Computed values

With PBE0-D3(BJ)//ωB97X-D3(BJ), we obtain for the product complex of the gas-phase ligand exchange Mo(N(CH3)2)4 + SiH2Cl2 → Mo(N(CH3)2)3Cl + SiH2ClN(CH3)2 (singlet) (remark: not checked against measurements) a relative enthalpy ΔH at 298 K (isolated reactants taken as zero) of -73.6 kJ/mol.
With r²SCAN with a full core hole, we obtain for an O atom (neighbours In at 2.08 Å (which has 5 O), Zn at 2.12 Å (5 O), Zn at 2.15 Å (4 O), In at 2.21 Å (5 O); 2.87 Å from the defect) at an O vacancy (charge +2; the missing O was bonded to 2 In and 2 Zn; nearest metals In at 1.6 Å, Zn at 2.8 Å, In at 2.8 Å, Zn at 3.2 Å and Zn at 3.2 Å) in amorphous In-Zn-O with In:Zn = 1:3 (broadening = 1 eV, energy calibrated to expt. ZnO peak) (remark: not checked against measurements; a learned potential made the glass; includes a lasting rearrangement of the glass) an O K-edge absorption intensity at the top of peak 1 of 3 (as a cross section) of 0.83 Mb, a σ_peak (O K-edge, 2nd of 3 peaks) of 0.87 Mb and an O K-edge NEXAFS cross section at the 3rd of 3 maxima of 0.78 Mb.
With r2SCAN, we obtain for an O atom (bonded to 2 Ga and 2 Zn; to 1 Ga and 3 Zn without the defect; 1.65 Å from the defect) at an O vacancy holding one H (charge -1; as H on metal; the missing O was bonded to 1 Ga and 3 Zn; nearest metals Ga at 1.6 Å, Zn at 1.6 Å, Ga at 2.0 Å, Ga at 3.2 Å and Ga at 3.3 Å) in a-InGaZnO (In:Ga:Zn = 1:3:2) (remark: such values missed their lab check; a learned potential made the glass; it may ionize in a larger cell; metals trap two of the electrons, and in HSE06 such forms are almost never as stable as charge +1; the sign means little, as η is near 1) a ¹⁷O quadrupolar coupling constant C_Q of 2.73 MHz and an asymmetry η_Q of the quadrupole coupling tensor of 0.92.
With HSE06 ΔSCF on r²SCAN geometries, we obtain for germanium on the aluminum site adjacent to a nitrogen vacancy (GeAl–VN) in AlN (aluminum nitride) (charge 0, atom: Ge with 3 N at 1.97 Å, part of the defect) (remark: such values missed their lab check) a Ge 2p BE shift referenced to the germanium-on-aluminum defect with charge +1 of -2.04 eV.
With PBEsol, we obtain for the A step (close-packed, with a square microfacet) on the (111) surface of Pt (space group Fm-3m) (unreconstructed, one layer high, from the vicinal (557) surface with terraces 13.6 Å wide, for the Pt atom with 10 neighbours within 3.32 Å) an outward relaxation perpendicular to the vicinal surface relative to the bulk-terminated position of 0.19 angstrom, a mean bond-length relaxation (d − d_bulk)/d_bulk of 1.1 % and a centroid of the occupied d-projected DOS with respect to E_F of -2.76 eV.
Calculations on Mo substituting for Rh at the (110) antiphase boundary in RhAl (rhodium aluminide) (space group Pm-3m) (R = 1/2[1-11], after in-plane sliding away from the ideal structure) with RPBE on r²SCAN geometries (remark: not checked against measurements; the reference site may not be converged; the guest's magnetic state differs between sites) yield an E_seg at the site nearest the fault plane, negative for binding of 0.420 eV and a minimum segregation energy among sites near the fault, negative if attractive of 0.338 eV.
With r²SCAN+rVV10 on rescaled rev-vdW-DF2 geometries, we obtain for near-surface C out-diffusion in Mo(110) (1.8 C nm⁻², initial state: lowest-energy site 2.15–4.3 Å deep, final state: lowest-energy site ≤ 2.15 Å deep) an overall activation energy (no ZPE) of 1.58 eV.
With HSE06, we obtain for defect complex of an indium vacancy and an added hydrogen atom near the a-HfO2/a-In2O3 heterointerface (z = 3.0 Å into amorphous In2O3, with z = 0 at interface 1) (remark: one site in one model) a total spin magnetic moment (q = +4) of 0.00 μ_B, a shortest bond length of the H atom, to O, charge state +4 of 0.963 angstrom and an IAO charge of the H atom, charge state +4 of 0.39 e.
Calculations on CH2C(O)CHC(CH2)O on N/Rh(111) at an N precoverage of 4.0 atoms/nm² (A = 1.01 nm²) with rev-vdW-DF2 yield a shortest C–Rh bond length between adsorbate and surface of 2.13 angstrom, a shortest O–Rh bond length between adsorbate and surface of 2.05 angstrom, a max. C-C bond length (adsorbate) of 1.47 angstrom and a maximum C-O bond length within the adsorbate of 1.32 angstrom.
Calculations on diffusion of the pair of substitutional Cr and a vacancy on Al sites along the (10-14) twin boundary in corundum Al2O3 (net charge -3 e) with r2SCAN (remark: not checked against measurements; no finite-size charge correction; the two grains differ in potential) yield a ΔE_m ([-12-10]) of 2.54 eV, a ΔE_m ([-2021]) of 2.46 eV and a migration barrier along the easiest direction, referenced to bulk of -0.54 eV.
Calculations on O-deficient site (V_O) with 2 H added, close to the a-HfO2/a-InGa3Zn2O8 interface (z = 0.2 Å into amorphous HfO2, with z = 0 at interface 1) with TASK (remark: one site in one model; shallow levels aren't counted; the passivant doesn't stay bonded at the defect) yield a stable charge state at the a-InGa3Zn2O8 VBM of 4 e and a defect charge state with the Fermi level at the conduction band edge of amorphous InGa3Zn2O8 of 2 e.
With rev-vdW-DF2, we obtain for the AlF* → Al* + F* step on the (110) surface of IrAl with mixed Al/Ir termination (remark: this method missed its lab check) an activation energy from the adsorbed reactant of 1.75 eV and a saddle-point energy with respect to the gaseous reactant of -1.42 eV.
Calculations on monoclinic (P21/c) Hf0.5Zr0.5O2 with Ge on 3.12% of the cation sites (stress-free, one quasi-random Zr16Hf15GeO64 cell) with HSE06 on r²SCAN+rVV10 geometries (remark: not checked against measurements) yield a computed bandgap energy (counting any defect levels) of 5.2 eV.
With r2SCAN, we obtain for Cu substituting for Sc at the Σ5 (310)[001] symmetric tilt grain boundary in L12 Al3Sc (most stable site, one solute atom per 1.06 nm²) a smallest Cu-Al spacing around the Cu solute of 2.47 angstrom, a smallest Cu-Sc spacing around the Cu solute of 2.84 angstrom and an atomic volume of the Cu solute (Voronoi) of 16.1 Å³.
With HSE06-D3(BJ)//r²SCAN+rVV10, we obtain for the reaction O-H* + O-Sn(NMe2)3* → (O)2Sn(NMe2)2* + HNMe2 (later ligand exchange; following O-H* + Sn(NMe2)4 → O-Sn(NMe2)3* + HNMe2; the grafted Sn is bonded to one O of the surface) on hydroxylated bixbyite In2O3(111), with 3.4 bridging OH per nm² (1.78 nm² cell) (remark: not checked against measurements) an overall reaction energy to separated products, best site found of 2.31 eV and a ΔE_r to the adsorbed product state, prior to desorption of 1.18 eV.
Calculations on the gas-phase dissociative electron attachment e⁻ + n-C4F9 → n-C3F7 + CF2⁻ (parent molecule: nonafluorobutyl radical) with ωB97M-V//ωB97X-D3(BJ) (remark: not checked against measurements) yield a thermodynamic energy threshold E_thr at 0 K of 2.00 eV.